Computed values

Compound	Method	Remark	Hopping barrier along the easiest diffusion direction [eV]
a single Ni adatom on Cu(111) under 3% of biaxial compression	r²SCAN+rVV10	not checked against measurements; functionals disagree on its spin	0.037